1. anatase polymorph of TiO2 with substitution of 1 Ti by Er and 1 O by F in every 16 formula units, lowest arrangement found, stress-free, space group Pm, the ideal anatase cell's axes a ≤ b: PBEsol on r²SCAN+rVV10 geometries (remark: not checked against measurements) mean Born effective charge Z*_aa of Ti 6.30 e, average Born dynamical charge of Ti along b 6.43 e, average Born effective charge of Ti along the c axis 5.60 e, mean Born effective charge Z*_aa of Er 3.72 e, average Born dynamical charge of Er along b 4.53 e, average Born effective charge of Er along the c axis 4.20 e
2. (Na, F) co-substituted perovskite CaTiO3 (1 Na on Ca sites and 1 F on O sites per 8 formula units), lowest arrangement found, stress-free, space group Pm, pseudocubic axes a ≤ b ≤ c: PBEsol on r²SCAN+rVV10 geometries (remark: not checked against measurements) mean Born effective charge Z*_aa of Ti 6.83 e, average Born dynamical charge of Ti along b 6.48 e, average Born effective charge of Ti along the c axis 6.63 e, mean Born effective charge Z*_aa of O -3.11 e, average Born dynamical charge of O along b -2.93 e, average Born effective charge of O along the c axis -3.05 e
3. rutile cell of 16 TiO2 formula units in which 1 Ga and 1 P occupy Ti sites, lowest arrangement found, stress-free, space group P1, the ideal rutile cell's axes a ≤ b: PBEsol on r²SCAN+rVV10 geometries (remark: not checked against measurements; the rutile cell can't hold a distortion that may lower it) mean Born effective charge Z*_aa of Ti 5.73 e, average Born dynamical charge of Ti along b 5.81 e, average Born effective charge of Ti along the c axis 7.18 e, mean Born effective charge Z*_aa of P 4.29 e, average Born dynamical charge of P along b 4.05 e, average Born effective charge of P along the c axis 4.64 e